{"compound": "tetragonal vanadyl phosphate", "space_group": "P4/nmm, No. 129", "system": "two-dimensional (2D) nanosheet, N = 2 layers", "method": "rVV10", "reciprocal of the direction-averaged inverse hole effective mass [m_0]": 1.594}
{"compound": "tetragonal CeRu₂P₂", "space_group": "I4/mmm, No. 139", "system": "neutral ruthenium vacancy defect, calculated in a cell of 25 atoms", "method": "PBEsol", "average outward relaxation of the first-neighbor shell around the defect [Å]": -0.116, "maximum change in position of a host atom [Å]": 0.117}
{"compound": "TiMn7In", "space_group": "Imm2", "method": "vdW-DF-cx", "remark": "doubtful: it includes the strain energy of another functional's geometry", "energy relative to the composition-weighted average of Ti₈In and Mn₈In in their I4/mmm forms [meV atom⁻¹]": -41.70}
{"compound": "trigonal GeBi₄Te₇", "space_group": "P-3m1, No. 164", "system": "magnesium substituting for bismuth (site 1 of 2), sublattice concentration 1/12", "method": "HSE06", "remark": "doubtful: it includes the strain energy of another functional's geometry", "ΔE_sub [eV]": -0.69}